At the r²SCAN-D4//ωB97M-V level, the gas-phase reaction ZnCl2 + H2O → ZnCl(OH) + HCl (remark: not checked against measurements; the saddle lies below the separated products; the barrier from the reactants' complex may be much higher) shows a one-step activation enthalpy at 298 K relative to the separated reactants of 42.4 kJ mol⁻¹. At the RPBE-D3//r²SCAN+rVV10 level, MeCHO adsorbed on amorphous SiO2 with 4.1 OH per nm² (coverage 0.69 per nm², reacted: its O on 1 Si, 1 of its C on 1 O, inserted into a surface bond, and in the surface 1 Si-O bond opened) (remark: the same calculation in r2SCAN+rVV10 missed its lab check; one small patch, and a learned potential made the glass; the surface is metastable, as it has a lower form; other products may be lower) shows a ΔE_ads, reactive, from the gas phase (exothermic < 0) of -1.22 eV. According to a mean-field microkinetic model on r²SCAN+rVV10//rev-vdW-DF2 (worse than guessing on published processes), thermal ALD of Ru on Ru(0001) from Ru(CH2CHCH2)2(cod), then O2, then CH3OH (doses: 10 Pa for 2 s then 100 Pa for 10 s then 100 Pa for 10 s, with 5 s purges, cod: 1,5-cyclooctadiene) (remark: this model missed its lab check; the model has no sink for the precursor's carbon, so any that stays limits growth; self-limited growth) has a net Ru deposition per ALD cycle at 300 °C of 1.2 atoms/nm² and a net Ru deposition per ALD cycle at 400 °C of 0.68 atoms/nm². At the optB88-vdW on rev-vdW-DF2 geometries level, an ordered monolayer of the phosphonic acid C4H11O3P (R-PO(OH)2 → RPO3H* + ½ H2, R = butyl) on bare W(110) (4.72 molecules per nm², 1 per cell) (remark: not checked against measurements; noisy by about 0.05 eV) shows a WF of the uncoated surface of 5.07 eV. At the HSE06 ΔSCF on r²SCAN+rVV10 geometries level, a surface Al atom (bonded to 3 F and 3 O; 0.8 Å below the surface's top heavy atom; one of 14 alike) of α-Al2O3 with a fluorinated (0001) facet carrying bridging fluorine at an areal density of 15.3 nm⁻² (remark: its lab check passed, but had no case like this; its calibration, in a metal, may not carry over) shows an Al 2p3/2 binding energy (referenced to the vacuum level, calibrated to one measured line) of 81.76 eV. According to ωB97M-V/SMD//B3LYP-D4 with 12 explicit outer waters, the aqueous equilibrium [Ni(H2O)6]²⁺ + C2H2O2S²⁻ ⇌ [Ni(C2H2O2S)(H2O)4] + 2 H2O (ligand, in any protonation state: thioglycolate) (remark: this method missed its lab check; the method's mean absolute error on like measurements is 1.8 log units) has a lg K for complex formation at 25 °C of 7.2 and a ΔG° of reaction at 25 °C of -41.3 kJ mol⁻¹. At the PBEsol on HSE06 geometries level, Co at an interstitial site in GaN (charge +1, spin 1, about C3v symmetry, nucleus: Ga with 4 N at 1.94 to 1.97 Å, 3.98 Å from the atom with the most spin, mean of 3 alike) (remark: the isotropic part lacks core polarization) shows a ⁶⁹Ga isotropic hyperfine coupling of 18.3 MHz and a ⁶⁹Ga anisotropic hyperfine parameter b (A∥ = a + 2b) of 1.64 MHz. At the GGA-PBEsol level, the exchange of a host Sc atom with a neighboring Sc vacancy in Al3Sc (space group Pm-3m) (migration path of 4.09 Å, initial-to-final site vector (1, 0, 0) in crystal coordinates) (remark: not checked against measurements; may depend on the cell's size; another atom leaves its site on the way) shows a migration barrier of 5.41 eV.